Computed values

Calculations on face-centered cubic Pb(111)/rhombohedral CaPtF6(01-12) with r²SCAN+rVV10 (remark: this method failed a lab check: work of separation) yield a work of separation (WoS) of 1.50 J/m^2.
Calculations on tetragonal Ba2HfS4(001)/tetragonal Zr3GeO8(001) with r²SCAN+rVV10 yield a work of separation (WoS) of 0.883 J/m^2, a shortest nearest-neighbor distance across the interface of 2.76 angstrom and an interface dipole barrier of -1.47 eV.
With r²SCAN+rVV10, we obtain for tetragonal BiOBr(001)/cubic PbTiO3(100), lattice match 2 a work of separation (WoS) of 0.315 J/m^2, a shortest nearest-neighbor distance across the interface of 3.13 angstrom and an interface dipole barrier of -0.124 eV.
With r²SCAN+rVV10, we obtain for NaCl-type KI(100)/cubic Si(100), lattice match 3 a work of separation (WoS) of 0.403 J/m^2, a shortest nearest-neighbor distance across the interface of 2.78 angstrom and an interface dipole barrier of -1.75 eV.
With r²SCAN+rVV10, we obtain for Fd-3m Ge(110) on Fd-3m ZnCr2O4(110), fit 2 a work of separation (WoS) of 1.49 J/m^2, a shortest nearest-neighbor distance across the interface of 1.85 angstrom and an interface dipole barrier of -0.00492 eV.
With r²SCAN+rVV10, we obtain for cubic CoGa(110)/hcp Er(10-11), lattice match 4 a work of separation (WoS) of 3.13 J/m^2, a shortest nearest-neighbor distance across the interface of 2.53 angstrom and a Φ(film) − Φ(substrate) of 1.65 eV.
Calculations on Pm-3m FeNi3(110) on P2/c ZnWO4(110) with r²SCAN+rVV10 (remark: this method failed a lab check: work of separation) yield a work of separation (WoS) of 1.64 J/m^2.
With r²SCAN+rVV10, we obtain for ilmenite-type CaSnO3(01-12)/4H SiC(0001)A a work of separation (WoS) of 2.96 J/m^2, a shortest nearest-neighbor distance across the interface of 1.66 angstrom and an interface dipole barrier of -0.763 eV.
Calculations on tetragonal InGaAs2(100) [zincblende (110)]/tetragonal RuIn3(101) with r²SCAN+rVV10 yield a work of separation (WoS) of 1.45 J/m^2, a shortest nearest-neighbor distance across the interface of 2.50 angstrom and an interface dipole barrier of 0.351 eV.
With r²SCAN+rVV10, we obtain for monoclinic HfZrO4(10-2) [ferroelectric hafnia (210)]/monoclinic Mg3P2O8(011) a work of separation (WoS) of 1.16 J/m^2, a shortest nearest-neighbor distance across the interface of 1.88 angstrom and an interface dipole barrier of 0.0977 eV.
Calculations on antifluorite Ir2P(111)/hexagonal WC(10-10) with r²SCAN+rVV10 yield a work of separation (WoS) of 4.37 J/m^2, a shortest nearest-neighbor distance across the interface of 2.01 angstrom and a Φ(film) − Φ(substrate) of -0.305 eV.
Calculations on monoclinic Ni3Sn4(100)/zircon-type HfSiO4(101), lattice match 2 with r²SCAN+rVV10 (remark: this method failed a lab check: work of separation) yield a work of separation (WoS) of 1.43 J/m^2.
Calculations on cubic TiN(100)/rhombohedral SnSb2Te4(0001) with r²SCAN+rVV10 (remark: this method failed a lab check: work of separation) yield a work of separation (WoS) of 0.589 J/m^2.
Calculations on H-phase Ti2AlN(0001)/fcc Cu(111), lattice match 3 with r²SCAN+rVV10 yield a work of separation (WoS) of 4.31 J/m^2, a shortest nearest-neighbor distance across the interface of 2.42 angstrom and a Φ(film) − Φ(substrate) of -0.0233 eV.
With r²SCAN+rVV10, we obtain for I41/amd TiO2(101) on Fm-3m Na2O(111) a work of separation (WoS) of 1.38 J/m^2, a shortest nearest-neighbor distance across the interface of 1.74 angstrom and an interface dipole barrier of 2.90 eV.
With r²SCAN+rVV10, we obtain for cubic InAs(110)/tetragonal Bi2O2Te(103) a work of separation (WoS) of 0.763 J/m^2, a shortest nearest-neighbor distance across the interface of 2.17 angstrom and an interface dipole barrier of 0.215 eV.
Calculations on cubic ZrRh3(110)/α-Ga(001) with r²SCAN+rVV10 yield a work of separation (WoS) of 4.35 J/m^2, a shortest nearest-neighbor distance across the interface of 2.41 angstrom and a Φ(film) − Φ(substrate) of 0.253 eV.
With r²SCAN+rVV10, we obtain for cubic TaN(100)/monoclinic TaSe3(10-1) a work of separation (WoS) of 0.927 J/m^2, a shortest nearest-neighbor distance across the interface of 2.62 angstrom and a Φ(film) − Φ(substrate) of -2.19 eV.
With r²SCAN+rVV10, we obtain for orthorhombic Cu2GeTe3(010)/InSe(0001) (P-6m2), lattice match 2 (remark: this method failed a lab check: work of separation) a work of separation (WoS) of 0.218 J/m^2.
With r²SCAN+rVV10, we obtain for Fm-3m NaF(100) on C2/c BiVO4(010) a work of separation (WoS) of 0.387 J/m^2, a shortest nearest-neighbor distance across the interface of 2.29 angstrom and an interface dipole barrier of -1.64 eV.
Calculations on hexagonal Zr(0001)/orthorhombic FeP2(001) with r²SCAN+rVV10 (remark: this method failed a lab check: work of separation) yield a work of separation (WoS) of 4.48 J/m^2.
With r²SCAN+rVV10, we obtain for cubic Laves phase NdMg2(111)/hexagonal Ru(0001) a work of separation (WoS) of 3.45 J/m^2, a shortest nearest-neighbor distance across the interface of 2.53 angstrom and a Φ(film) − Φ(substrate) of -1.83 eV.
With r²SCAN+rVV10, we obtain for tetragonal TaO2(100)/rhombohedral Ga2O3(0001) (remark: this method failed a lab check: work of separation) a work of separation (WoS) of 0.702 J/m^2.
With r²SCAN+rVV10, we obtain for Cmmm Ta5B6(111) on Pnma SnS(100) (remark: this method failed a lab check: work of separation) a work of separation (WoS) of 1.56 J/m^2.